Simulation summary

hybrid DFT (HSE06) gives an N atom (bonded to 4 Ga at 1.91 to 2.08 Å; 2.3 Å from the defect's centre; 3.3 Å into the GaN from the interface at the N face (000-1) of GaN) at interstitial H (charge -1; 2.0 Å into the GaN from the interface at the N face (000-1) of GaN) in a stack of SiO2 on the polar planes of GaN (remark: one small model of the interface) a ground-state N partial charge from intrinsic atomic orbitals of -0.85 e.

hybrid DFT (HSE06) gives an N atom (bonded to 4 Ga at 1.95 to 1.96 Å; 6.1 Å into the GaN from the interface at the N face (000-1) of GaN) in a stack of Al2SiO5-on-GaN heterostructure with (0001) substrate orientation (remark: one small model of the interface) a ground-state N partial charge from intrinsic atomic orbitals of -0.85 e.

hybrid DFT (HSE06) gives an N atom (bonded to 1 Si at 1.91 Å and 3 Ga at 1.97 to 2.17 Å; 5.1 Å from the defect's centre; 0.6 Å into the Al0.25Ga0.75N from the interface at the N face (000-1) of Al0.25Ga0.75N) at an N vacancy (charge +3; 2.3 Å into the amorphous Si3N4 from the interface at the N face (000-1) of Al0.25Ga0.75N) in a stack of Si3N4 on the polar planes of Al0.25Ga0.75N (remark: one small model of the interface; includes a wider rearrangement of the stack) a ground-state N partial charge from intrinsic atomic orbitals of -0.88 e.

hybrid DFT (HSE06) predicts that an N atom (bonded to 2 Si at 1.64 to 1.66 Å with an angle of 117°; 2.7 Å from the defect's centre; 3.5 Å into the amorphous Si3N4 from the interface at the Ga face (0001) of GaN) at an N vacancy (charge +1; 5.1 Å into the amorphous Si3N4 from the interface at the Ga face (0001) of GaN) in a stack of Si3N4 on the polar planes of GaN (remark: one small model of the interface; includes a wider rearrangement of the stack; atoms move off their sites) has a ground-state N partial charge from intrinsic atomic orbitals of -1.18 e.

hybrid DFT (HSE06) predicts that an N atom (bonded to 3 Si at 1.72 to 1.74 Å; 0.4 Å into the amorphous SiO2 from the interface) in a stack of SiO2 on Si3N4 (model 2) (remark: one small model of the interface) has a ground-state N partial charge from intrinsic atomic orbitals of -1.15 e.

hybrid DFT (HSE06) predicts that an N atom (bonded to 4 Si at 1.79 to 1.97 Å; 1.9 Å into the amorphous Si3N4 from the interface) in a stack of Si(001)–Si3N4 interface (remark: one small model of the interface) has a ground-state N partial charge from intrinsic atomic orbitals of -0.98 e.

hybrid DFT (HSE06) gives an N atom (bonded to 3 Si at 1.70 to 1.73 Å; 6.1 Å from the defect's centre; 1.9 Å into the amorphous Si4O5N2 from the interface) at a Si vacancy (charge -1; spin moment 1 μB; 1.8 Å into the Si from the interface) in a stack of Si(001)–Si4O5N2 interface (remark: one small model of the interface) a ground-state N partial charge from intrinsic atomic orbitals of -1.16 e.

hybrid DFT (HSE06) predicts that an N atom (bonded to 4 Ga at 1.95 to 1.96 Å; 6.1 Å into the Al0.25Ga0.75N from the interface at the N face (000-1) of Al0.25Ga0.75N) in a stack of Al2O3 on Al0.25Ga0.75N(0001) (remark: one small model of the interface; the glass has partly ordered) has a ground-state N partial charge from intrinsic atomic orbitals of -0.85 e.